DFT results

Crystal  Symmetry  Case  Method  Remark  Result
Cl at the bcc Mo Σ17 (530)[001] symmetric tilt grain boundary  -  most stable interstitial site, one solute atom per 0.87 nm²  r2SCAN  this method missed its lab check  solute binding energy relative to a substitutional site in bulk Mo, negative if bound -1.82 eV
amorphous indium gallium zinc oxide with an atomic ratio of In:Ga:Zn = 1:3:6  -  O atom (bonded to 1 Ga and 2 Zn; 1.76 Å from the defect) at interstitial H (charge -1; as a hydroxyl; nearest metals Zn at 2.4 Å, Zn at 2.5 Å, Zn at 2.6 Å, Ga at 2.6 Å and Zn at 3.0 Å)  r2SCAN  such values missed their lab check; a learned potential made the glass; metals trap two of the electrons, and in HSE06 such forms are almost never as stable as charge +1; includes a lasting rearrangement of the glass  oxygen-17 quadrupolar coupling C_Q 4.77 MHz; EFG tensor asymmetry 0.75
amorphous indium gallium zinc oxide with an atomic ratio of In:Ga:Zn = 3:1:2  -  O atom (of a hydroxyl; neighbours Zn at 1.94 Å (which has 4 O), In at 2.13 Å (6 O), In at 2.31 Å (5 O); H at 1.046 Å; 1.05 Å from the defect) at interstitial H (charge +1; as a hydroxyl; nearest metals Zn at 2.3 Å, Zn at 2.4 Å, In at 2.6 Å, In at 2.6 Å and In at 2.8 Å), 1 eV broadening, energy scale calibrated to ZnO's measured peak  r2SCAN with half a core hole  not checked against measurements; a learned potential made the glass  X-ray absorption cross-section σ at O K-edge peak 1 of 2 0.67 Mb; oxygen K-edge photoabsorption cross section at peak 2 of 2 1.46 Mb
polar orthorhombic (Pca21) ZrO2 with Ca on 3.12% of the cation sites and compensating vacancies on 1.56% of the O sites  -  stress-free, one quasi-random Zr31CaO63 cell, single domain, axis 1 the long one and 3 along the polarization as counted from fluorite  PBEsol  not checked against measurements  e33 -1.38 C/m²; e31 -1.24 C/m²; e32 -1.73 C/m²; e15 -0.21 C/m²; e24 0.73 C/m²
F–Si(111) (one Si–F bond per top-layer atom)  -  -  r2SCAN ΔSCF on r2SCAN+rVV10 geometries  an idealized termination  vacuum-referenced Si 2p3/2 XPS binding energy of the interior component at a depth of roughly 5 Å (calibrated to a single measured peak) 105.99 eV
fluorine-on-oxygen substitutional defect in InGaZnO4 (amorphous)  -  at an O site originally bonded to Ga at 1.85 Å, Ga at 1.86 Å, Zn at 2.11 Å, Fermi level at the conduction band minimum, against ½F2 and ½O2  HISS  a learned potential made the glass; not checked against measurements; one site in one model  energy of formation for charge state +1 -0.79 eV
Ir(acac)2 → Ir(CH3C(O)CC(CH3)O)(acac) + H (all species adsorbed on Ir(111))  -  acac: acetylacetonate  RPBE//rev-vdW-DF2  this method puts whole depositions too far uphill  reaction energy at infinite separation of the adsorbed species -0.56 eV
clean (-111) face of HfO2 in the monoclinic phase  -  Cl atom (in ClMoO2; bonded to Mo) of the adsorbed product of the step MoO2Cl2 → MoO2Cl* + Cl*, coverage 0.76 per nm²  r2SCAN on r2SCAN+rVV10 geometries  the product may have lower forms  Q_Bader of Cl (ground state) -0.46 e; Cl Bader charge (core-hole state, incl. hole charge) 0.14 e; screening electrons gained by the adsorbate with the core hole (Bader count, which overstates charge transfer) 0.33
diamond-cubic Ge  Fd-3m  Re on Ge's site  r2SCAN  -  Bader charge on Re for defect charge state q = -1 -0.08 e
RhCl adsorbed on Rh(111) with an Si precoverage of 15.9 nm⁻²  -  1.01 nm² cell  rev-vdW-DF2  this method missed its lab check on clean surfaces  formation energy w.r.t. Rh(s) + HCl(g) + H2(g) -1.34 eV; coverage-induced change in adsorption energy from the clean surface (positive if weaker) -1.57 eV
gas-phase protolysis Ir(EtCp)(cod) + CH3OH → Ir(CH3O)(cod) + EtCpH  -  EtCpH: 1-ethylcyclopentadiene, cod: 1,5-cyclooctadiene  PBE0-D3(BJ)//ωB97X-D3(BJ)  the same calculation in ωB97M-V missed its lab check on activation energies; the saddle lies below the separated products; part of the path wasn't followed, so the barrier may be higher  activation enthalpy ΔH‡ at 298 K for the singlet pathway from isolated reactants 98.6 kJ/mol
solid Co(cod)(C5H5)  -  molecular crystal, space group P21/c, 4 formula units per primitive cell  PBE0-D4//rev-vdW-DF2  the same calculation in rev-vdW-DF2 missed its lab check on differences between like compounds  energy of sublimation in the static-lattice approximation 89.7 kJ/mol; sublimation enthalpy ΔH_sub at 298 K 84.1 kJ/mol; D4 term of the sublimation energy excluding zero-point and thermal effects 99.1 kJ/mol
amorphous In-Ga-Zn oxide (In:Ga:Zn = 3:2:1)  -  Zn atom (bonded to 4 O at 2.03 to 2.11 Å), defect-free, quenched sample 2  r2SCAN  such values missed their lab check; a learned potential made the glass  electric quadrupole interaction constant C_Q(⁶⁷Zn) 15.2 MHz; EFG tensor asymmetry 0.64
HBr adsorbed on bare θ-TaN(0001), ending in Ta  -  coverage 1.12 per nm², intact  vdW-DF2  the same calculation in r2SCAN+rVV10 missed its lab check; the surface is metastable, as it has a lower form; at best metastable, as a reacted form is lower in r2SCAN+rVV10  adsorption energy E_ads (negative = exothermic) -0.22 eV
amorphous In-Ga-Zn oxide (In:Ga:Zn = 3:1:1)  -  O atom (neighbours Ga at 1.88 Å (which has 4 O), Zn at 2.04 Å (3 O), In at 2.12 Å (5 O), Zn at 2.15 Å (5 O); 2.56 Å from the defect) at an O vacancy (charge 0; the missing O was bonded to 2 In and 2 Zn; nearest metals In at 1.8 Å, Zn at 2.0 Å, Zn at 2.1 Å, In at 2.4 Å and Zn at 3.2 Å)  r2SCAN ΔSCF  not checked against measurements; a learned potential made the glass  O 1s BE shift vs. mean O BE of the defect-free film 0.63 eV
gaseous WO2Cl2  -  name: dichlorodioxotungsten  ωB97M-V//ωB97X-D3(BJ)  -  W 5d character of the excess-electron orbital in the relaxed anion 60 %; Cl 3p character of the excess-electron orbital in the relaxed anion 18 %; O 2p character of the excess-electron orbital in the relaxed anion 10 %; W 6s character of the excess-electron orbital in the relaxed anion 6 %; fraction of the relaxed anion's excess-electron orbital outside the occupied free-atom shells 5 %; rms radius of the anion orbital holding the extra electron after geometry relaxation 1.7 Å